| Formula | Case | Functional | Workfunction [eV] |
|---|---|---|---|
| GeCrTe₃ | vanadium at the chromium position in a sheet, substitution level 1/6 | DFT-PBEsol | 5.02 |